First-principles data

r2SCAN meta-GGA gives Sc2Au4Zn3 in C2/m a reflectance at 450 nm of 47 %, a reflectance at 550 nm of 57 %, a reflectance at 633 nm of 62 % and a reflectance at 650 nm of 64 %.

r2SCAN+rVV10 shifted to the HSE06 gap predicts that C3H2AgN3O2 in P21/c has a c-axis refractive index at 589 nm of 1.67, a nb(589 nm) of 2.17 and a refractive index at 589 nm normal to the bc plane of 2.22.

r2SCAN+rVV10 shifted to the HSE06 gap gives C13H11BrN2O3S in P21 a refractive index na at 589 nm of 1.96, a nb(589 nm) of 2.07 and an index of refraction at 589 nm for light polarized perpendicular to the ab-plane of 2.18.

r2SCAN meta-GGA gives K3Al2(PO4)3 in Pna21 a number of electrons in occupied 3p states per K atom of 6.0, a mean energy of the filled potassium 3p states measured from the valence band edge of -11.26 eV, a number of electrons in occupied 3p states per Al atom of 0.7, a mean energy of the filled aluminum 3p states measured from the valence band edge of -5.15 eV, a number of electrons in occupied 3p states per P atom of 1.1 and a mean energy of the filled phosphorus 3p states measured from the valence band edge of -5.29 eV.

r2SCAN+rVV10 predicts that C7H5Cl2NO in P-1 has a formation enthalpy of -0.1 eV per atom.

r2SCAN meta-GGA predicts that La3SnO3 in C2/m has a K0 of 82 GPa.

r2SCAN+rVV10 gives Ba2AgTe4 in P-4m2 a σ_abs/V for a small spherical nanoparticle in water at λ = 400–700 nm of 24 μm²/μm³ and a σ_abs/V for a small spherical nanoparticle in water at λ = 700–1350 nm of 5.7 μm²/μm³.

r2SCAN meta-GGA predicts that MgNiPtIn in F-43m has a L* value of 78, an a* (CIELAB colour) of -3, a yellowness (b*) of 1 and a chroma in the CIE L*a*b* colour space of 3.

r2SCAN meta-GGA gives Nb4V2C3P3 in C2/c a N(EF) of 0.39 per eV per atom.

r2SCAN meta-GGA gives V2Ru3Ge2 in R3m a hydrostatic pressure coefficient of the energy gap of -4.0 meV/GPa, a computed band gap volume deformation potential of 0.91 eV, a computed dE_g^dir/d ln V of 0.12 eV and a bulk modulus of 229 GPa.

r2SCAN meta-GGA gives Zr2Cu3Ga4 in Cmce a plasma energy ħω_p of 3.59 eV, a vF,rms of 4.88 ×10⁵ m/s, a ρ0λ product of 19.8 ×10⁻¹⁶ Ω m², a plasma frequency along the direction where it is lowest of 3.00 eV, an ωp,max of 4.23 eV and an electrical resistivity times electron mean free path (ρ·λ) for transport along the best axis of 14.5 ×10⁻¹⁶ Ω m².

r2SCAN meta-GGA gives Y2Pt4Al3Sn in P-4m2 an average atomic basin volume of yttrium from Bader analysis of 15.6 Å^3, an average atomic basin volume of platinum from Bader analysis of 29.3 Å^3, an average atomic basin volume of aluminum from Bader analysis of 7.0 Å^3 and an average atomic basin volume of tin from Bader analysis of 19.7 Å^3.

r2SCAN meta-GGA predicts that Mn2Ru4GaGe in R-3m has a reflectance at 450 nm of 55 %, a reflectance at 550 nm of 55 %, a reflectance at 633 nm of 54 % and a reflectance at 650 nm of 54 %.

r2SCAN+U predicts that CaLaMnNbO6 in Pc has an average atomic basin volume of calcium from Bader analysis of 11.9 Å^3, an average atomic basin volume of lanthanum from Bader analysis of 17.7 Å^3, an average atomic basin volume of manganese from Bader analysis of 9.5 Å^3, an average atomic basin volume of niobium from Bader analysis of 8.8 Å^3 and an average atomic basin volume of oxygen from Bader analysis of 13.4 Å^3.

r2SCAN meta-GGA gives BaPdSn2Ge in I4mm a L* value of 80, an a* (CIELAB colour) of -3, a yellowness (b*) of 0.00 and a chroma in the CIE L*a*b* colour space of 3.

r2SCAN meta-GGA gives Mn2Fe3 in P4/mmm an average atomic basin volume of manganese from Bader analysis of 12.6 Å^3 and an average atomic basin volume of iron from Bader analysis of 12.9 Å^3.